DFT results

crystal & symmetry & system & functional & remark & result \\
\hline
lithium ferrophosphate & No. 62 & - & a search for hops corrected in HSE06 (with a learned potential, which alone relaxed some or all structures) & - & V_Li hopping barrier E$_{mig}$ for the easiest percolating pathway at the HSE06 level 0.32 eV \\
Ge1 Os1 Sm1 & No. 139 & - & r2SCAN & 4f moments left out & magnetic moment 0.00 μ_B/atom \\
Ca1 Gd5 N8 Y2 & No. 139 & neutral $\mathrm{Va_{N}}$ defect, N-rich & r2SCAN & - & formation energy E$_{f}$ 0.55 eV \\
Ba3 O9 Ra1 Sr1(001) surface & No. 107 & - & HSE06, with the vacuum from r2SCAN & - & HSE06 ionization potential of the most stable surface 4.95 eV \\
Cu1 I4 Y1 & No. 12 & - & r2SCAN+D4 & - & incompressibility 15 GPa \\
Lu3 O6 Y1 & No. 206 & - & HSE06 & - & calculated min. direct gap 5.50 eV \\
I1 Sb1 Se2 Sn1 & No. 150 & - & r2SCAN+rVV10 & - & interlayer sliding barrier 0.53 meV Å⁻²; barrier height for layer gliding (at the higher-barrier gap where there are two) 1.04 meV Å⁻² \\
Al1 Li1 P2 Se6(0001) surface & No. 163 & - & r2SCAN & - & valence band maximum below the vacuum level 6.24 eV \\